RPBE run on Si2N2O (Cmc21), sinoite structure, axes c < b < a, in tension along [010], other stresses relaxed finished: true tensile stress (at 1% tensile strain) = 2.21 GPa, true tensile stress (at 2.5% tensile strain) = 5.61 GPa, true tensile stress (at 5% tensile strain) = 11.3 GPa, true tensile stress (at 7.5% tensile strain) = 16.9 GPa, true tensile stress (at 10% tensile strain) = 22.2 GPa, true tensile stress (at 12.5% tensile strain) = 27.3 GPa
PBEsol run on pristine Si(001)(2×1), band of the wag of GeH2 bonded to Ge (mixed with the rock of GeH2 bonded to Ge; the lower in wavenumber of 2 such; one mode per cell) at the reacting site after the step Ge2H6(g) → Ge2H5* + H* (at the two atoms of one dimer (bare Ge and bare Ge)), in-plane cell area of 2.4 nm² (remark: not checked against measurements; the product may have lower forms; rough, from few k-points) finished: infrared intensity (per cell, summed over both in-plane directions) = 190 km/mol
r2SCAN on r2SCAN+rVV10 geometries run on amorphous Na2Si2O5, reaction Na-O + HF → Na-F + H-O of one molecule with one Na-O bond, lowest found in a search over such bonds (remark: the same calculation in r2SCAN+rVV10 missed its lab check on reaction energies; a learned potential made the glass; the search is unsure in glasses with a metal) finished: reaction energy (from the free gas and the empty glass, negative if favourable) = -1.91 eV
LDA on r2SCAN+rVV10 geometries run on polar Pca2_1 HfO₂(111) slab between the (0001) faces of two ruthenium electrodes shorted together, 6 cation planes thick, hcp Ru strained to fit the film, abrupt single-domain model, polarization counted from cubic fluorite, with 1/2 O added for each outermost cation at its top interface, polarized toward the top interface (remark: not checked against measurements; includes any change in the interface's reconstruction) finished: energy change from the stoichiometric interface (relative to O2 at 0 K, uncorrected) = -3.51 eV per O added
rev-vdW-DF2//r2SCAN+rVV10 run on EtOH adsorbed on hydroxylated tetragonal SrTiO3(001), SrO-ended, with 3.3 OH that bridge two Sr and 3.3 lattice OH per nm², coverage 0.83 per nm², reacted: split into C2H5O (on Sr) and H (on O), 1 O-H bond opened (remark: not checked against measurements; the real surface's reconstruction is left out; the surface is metastable, as it has a lower form; other products may be lower) finished: reactive adsorption energy from the gas (negative if exothermic) = -1.07 eV
rev-vdW-DF2 run on Mg_3 on monolayer h-BN, non-reacted adsorption configuration (remark: the same calculation in r2SCAN+rVV10 missed its lab check) finished: energy of the heaped or upright form less the flat-lying form = 0.15 eV
LAK on r2SCAN geometries run on amorphous In-Ga-Zn oxide (In:Ga:Zn = 1:3:2), Zn atom (bonded to 4 O; 2.66 Å from the defect) at interstitial H (charge -1; as a hydroxyl; nearest metals Zn at 2.6 Å, Zn at 2.7 Å, Ga at 2.7 Å, In at 2.8 Å and Ga at 2.9 Å) (remark: such values missed their lab check; a learned potential made the glass; metals trap two of the electrons, and in HSE06 such forms are almost never as stable as charge +1) finished: quadrupole coupling C_Q of ⁶⁷Zn = 20.1 MHz
RPBE on r2SCAN geometries run on WSi2 (I4/mmm), Bi on Si's site, rich limits set by the pure elements or spontaneous vacancies, ignoring other compounds (remark: not checked against measurements; may not be converged with the cell's size) finished: solution energy (W-rich, Bi from bulk Bi) = 4.08 eV, solution energy (Si-rich, Bi from bulk Bi) = 4.54 eV
a mean-field microkinetic model on optB88-vdW//rev-vdW-DF2 (worse than guessing on published processes) run on thermal ALD of Ni on Ni(111) from Ni(iPr-dad)2, then (CH3)3CNH2, doses: 10 Pa for 2 s then 100 Pa for 10 s, with 5 s purges, iPr-dad: 1,4-diisopropyl-1,4-diazabutadiene (remark: this model missed its lab check; the model has no sink for the precursor's carbon, so any that stays limits growth; no growth of Ni, with solid C favoured; that may be false, as this functional puts deposition too far uphill) finished: net Ni growth per cycle (100 °C) = 0.00 atoms/nm², net Ni growth per cycle (200 °C) = 0.00 atoms/nm², net Ni growth per cycle (400 °C) = 0.00 atoms/nm²
r²SCAN run on a-InGaZnO (In:Ga:Zn = 1:4:1), Ga atom (with a share of the trapped electrons; neighbours O at 1.95, 2.01, 2.03 and 2.07 Å; nearest metal Ga at 2.54 Å; 1.68 Å from the defect) at an O vacancy (charge 0; the missing O was bonded to 2 Ga; nearest metals Ga at 1.7 Å, Ga at 1.7 Å, Zn at 2.7 Å, Ga at 2.9 Å and Zn at 3.1 Å) (remark: a learned potential made the glass) finished: gain of s electrons in the atom's sphere (relative to the same atom without the defect) = 0.10
RPBE on r2SCAN geometries run on iridium (Fm3̄m), Cd impurity (remark: the same calculation in r2SCAN missed its lab check on differences between solutes) finished: equilibrium activation energy of diffusion by vacancies, from its most stable site = 3.62 eV
harmonic transition-state theory on optB88-vdW//rev-vdW-DF2 run on the reaction RuO4* → RuO3* + O* on Ru(10-15) precovered with 14.8 H per nm², 1.35 nm² cell (remark: the same calculation in rev-vdW-DF2 missed its lab check on clean surfaces' barriers; the layer rearranges into a higher form than its reference, and a lower one may exist; the layer has a lower arrangement that the search missed; may be too fast, as any rise to the separated fragments isn't counted; further bonds break past the saddle) finished: log10 of the forward rate constant in s⁻¹ (200 °C) = 9.2, log10 of the forward rate constant in s⁻¹ (300 °C) = 9.8, log10 of the forward rate constant in s⁻¹ (400 °C) = 10.2